aqueous-phase Si–C scission by HF₂⁻ in the Si(CH₂SiH₃)₂F-CH₂SiH₃ cluster model of SiC or SiCO (adduct-free direct pathway, 1 M etchant, 3 added explicit waters) was studied in PBE0-D3(BJ)/SMD//B3LYP-D4 (remark: this method missed its lab check; B3LYP-D4 and ωB97M-V disagree, so the saddle may be misplaced), where its Gibbs free energy barrier at 25 °C (largest rise from the reactants or any preceding minimum) equals 164.5 kJ mol⁻¹ and its log10 of the reaction rate per bond in 1/s from the Eyring equation at 25 °C with 1 M etchant equals -16.0.

skutterudite LaOs₄P₁₂ (r²SCAN geometry) was studied in r²SCAN + Boltzmann transport with a constant relaxation time (remark: this method missed its lab check on Hall coefficients for a constant mean free path), where its 295 K ordinary Hall coeff. (low field, − for electrons, + for holes) equals 14.9 ×10⁻¹⁰ m³/C.

Within r²SCAN on HSE06 geometries, V(O)–C(O) in baddeleyite-type HfO₂ (charge -1, spin 1/2, on the O site with 4 Hf at a mean 2.20 Å and the O site with 3 Hf at a mean 2.08 Å, about C1 symmetry, nucleus: Hf with 7 O at 2.05 to 2.26 Å, 3.37 Å from the atom with the most spin) (remark: hardly checked against measurements for such a metal; the orbital term is left out, and may be large; the isotropic part lacks core polarization) is found to have a ¹⁷⁷Hf isotropic hyperfine parameter a_iso of 19.2 MHz and a ¹⁷⁷Hf dipolar HFC A_dip (A∥ = A_iso + 2A_dip) of 0.43 MHz.

Within HSE06 on r²SCAN geometries, a Ga atom (bonded to 4 O; 2.52 Å from the defect) at interstitial H (charge -1; as a hydroxyl; nearest metals Ga at 2.5 Å, In at 2.5 Å, Ga at 2.5 Å, Ga at 2.8 Å and In at 2.9 Å) in a-In-Ga-O (cation ratio In:Ga = 1:5) (remark: such values missed their lab check; a learned potential made the glass; metals trap two of the electrons, and in HSE06 such forms are almost never as stable as charge +1) is found to have a ⁷¹Ga NMR quadrupolar coupling parameter C_Q of 4.1 MHz.

Feᵢ in alpha-quartz SiO₂ (P3₂21) (M_tot = 4 μ_B at q = 0, M_tot = 3 μ_B at q = -1) was studied in DD-r²SCAN (remark: such values missed their lab check), where its Franck–Condon relaxation energy in charge state 0 after a vertical transition from charge state -1 equals 1.43 eV and its Franck–Condon relaxation energy in charge state -1 after a vertical transition from charge state 0 equals 1.15 eV.

A Ga atom (neighbours O at 1.81, 1.84, 1.87 and 1.91 Å; nearest metal Ga at 2.77 Å; 3.61 Å from the defect) at an O vacancy (charge +1; the missing O was bonded to 3 Ga; nearest metals Ga at 1.9 Å, Ga at 1.9 Å, Ga at 2.1 Å, Ga at 3.5 Å and Ga at 3.6 Å) in non-crystalline In–Ga–Zn oxide with [In]:[Ga]:[Zn] = 1:3:2 was studied in HSE06 on r²SCAN geometries (remark: not checked against measurements; a learned potential made the glass; this method's Ga and In couplings were 30 to 70% too small in two measured radicals; the isotropic part lacks core polarization; this form is never the stable one in HSE06), where its A_iso(⁶⁹Ga) equals 106 MHz, its ⁶⁹Ga hyperfine tensor principal component with the smallest absolute value equals 101 MHz, its ⁶⁹Ga hyperfine principal value (intermediate in magnitude) equals 101 MHz and its largest-magnitude ⁶⁹Ga A-tensor principal component equals 115 MHz.

the surface reaction CO₂_ads → CO_ads + O_ads on CoAl(110), Al/Co termination was studied in harmonic transition-state theory on r²SCAN+rVV10//rev-vdW-DF2 (remark: the same calculation in rev-vdW-DF2 missed its lab check on barriers; the slab's lower magnetic state isn't used), where its log10 kf(200 °C) in s⁻¹ equals 11.2, its log10 kf(300 °C) in s⁻¹ equals 11.7, its log10 kf(400 °C) in s⁻¹ equals 12.0, its log10(k_rev/s⁻¹) at 300 °C, per site at unit coverages equals -3.1 and its log10 of the reaction probability per gas-surface collision at 300 °C equals 0.0.

Within PBE0-D3(BJ)//ωB97X-D3(BJ), the gas-phase ion-pair formation e⁻ + Si(OH)(OEt) → Si(OEt)⁺ + OH⁻ + e⁻ (remark: not checked against measurements) is found to have a thermochemical threshold at 0 K of 9.78 eV.

the gas-phase reaction Ru(C2H5)Cp(CO)2 + cyclo[OSiH2OSiH2] → Ru(OSiH2OSiH2CH2CH3)Cp(CO)2 (second reactant: a molecular model of a siloxane ring of two Si; surface modeled: silica) was studied in PW6B95-D3(BJ)//ωB97X-D3(BJ) (remark: not checked against measurements), where its ΔH_rxn at 298 K equals -32.8 kJ mol⁻¹.

Within ωB97X-D3(BJ), the gas-phase reaction Ru(cyclo[CHCHCHCHN])(EtCp) + Si(NH2)4 → Ru(NHSi(NH2)3)(EtCp) + cyclo[CHCHCHCHNH] (second reactant: a molecular model of an amino group; surface modeled: silicon nitride) is found to have a r_H–N (new bond in product 2) of 1.00 Å and a Mayer bond order of the second product's new hydrogen–nitrogen bond of 0.99.

F(O) in wurtzite ZnO (charge +1, C3v symmetry, atom: the defect's F, with 4 Zn as neighbours) was studied in PBEsol at r²SCAN's lattice, where its Einstein frequency along the stiffest axis (all other atoms fixed) equals 240 cm⁻¹.

Within r²SCAN+rVV10//rev-vdW-DF2, the surface reaction AlI₂(ads) + CuI(ads) → AlI₃(ads) + Cu(ads) on Al-terminated θ-CuAl₂(001) (remark: the same calculation in rev-vdW-DF2 missed its lab check; the saddle is only one stage's, and another may be higher; DFT didn't follow the whole path) is found to have an activation energy relative to the separately adsorbed reactants of 0.64 eV.